compound & space group & method & result \\
\hline
YbFePoO6 & P-31c & r2SCAN+U & quadrupole coupling size (O) 6.63 MHz; highest NQR line (O) 1.86 MHz \\
HfZrSi2 & Pmc21 & DFT-r2SCAN & quadrupole coupling size (Zr) 7.32 MHz; highest NQR line (Zr) 2.20 MHz \\
ScIrIn₂ & Cmcm, #63 & DFT-r2SCAN & quadrupole coupling size (In) 195 MHz; highest NQR line (In) 32.4 MHz \\
BaMgCrF7 & P21/c & r2SCAN+U & quadrupole coupling size (Mg) 6.24 MHz; highest NQR line (Mg) 1.86 MHz; field gradient Vzz (Cr) -1.39 ×10²¹ V/m²; field gradient's asymmetry (Cr) 0.19; quadrupole coupling size (Cr) 5.03 MHz; highest NQR line (Cr) 2.53 MHz \\
TaBe & Cmcm & DFT-r2SCAN & quadrupole coupling size (Be) 0.108 MHz; highest NQR line (Be) 0.055 MHz \\
Sr6PdZn & P-31c & DFT-r2SCAN & quadrupole coupling size (Pd) 4.77 MHz; highest NQR line (Pd) 1.43 MHz; field gradient Vzz (Zn) 0.22 ×10²¹ V/m²; field gradient's asymmetry (Zn) 0.00; quadrupole coupling size (Zn) 0.660 MHz; highest NQR line (Zn) 0.198 MHz \\
CaScZr₂N₄ & Imma, #74 & DFT-r2SCAN & quadrupole coupling size (Sc) 4.02 MHz; highest NQR line (Sc) 0.836 MHz \\
SrMg2RhGa & P4/mmm & DFT-r2SCAN & quadrupole coupling size (Ga) 74.3 MHz; highest NQR line (Ga) 37.2 MHz \\
CaZnGa & Pnma, #62 & DFT-r2SCAN & quadrupole coupling size (Zn) 11.5 MHz; highest NQR line (Zn) 3.42 MHz; field gradient Vzz (Ga) 6.38 ×10²¹ V/m²; field gradient's asymmetry (Ga) 0.04; quadrupole coupling size (Ga) 26.4 MHz; highest NQR line (Ga) 13.2 MHz \\
BaCaMgTe3 & Cmcm & r2SCAN+rVV10 & quadrupole coupling size (Ca) 0.155 MHz; highest NQR line (Ca) 0.031 MHz; field gradient Vzz (Mg) -0.65 ×10²¹ V/m²; field gradient's asymmetry (Mg) 0.68; quadrupole coupling size (Mg) 3.14 MHz; highest NQR line (Mg) 0.876 MHz \\
double perovskite La₂ZnMnO₆ & - & r2SCAN+U & quadrupole coupling size (Zn) 0.814 MHz; highest NQR line (Zn) 0.215 MHz; field gradient Vzz (Mn) -0.29 ×10²¹ V/m²; field gradient's asymmetry (Mn) 0.32; quadrupole coupling size (Mn) 2.32 MHz; highest NQR line (Mn) 0.682 MHz \\
LiLaEuS₃ & C2/m, #12 & DFT-r2SCAN & quadrupole coupling size (La) 3.83 MHz; highest NQR line (La) 0.776 MHz; field gradient Vzz (Eu) -6.36 ×10²¹ V/m²; field gradient's asymmetry (Eu) 0.77; quadrupole coupling size (Eu) 139 MHz; highest NQR line (Eu) 38.2 MHz \\
BaAuZn & Immm, #71 & DFT-r2SCAN & quadrupole coupling size (Zn) 24.2 MHz; highest NQR line (Zn) 7.12 MHz \\
Sm2Cu2In & P4/mbm & DFT-r2SCAN & quadrupole coupling size (In) 180 MHz; highest NQR line (In) 30.0 MHz \\
ScAuGa & Pnma & DFT-r2SCAN & quadrupole coupling size (Ga) 34.1 MHz; highest NQR line (Ga) 17.1 MHz \\
Ti₂Pt₂Cu & P4/mbm, #127 & DFT-r2SCAN & quadrupole coupling size (Cu) 27.7 MHz; highest NQR line (Cu) 13.8 MHz \\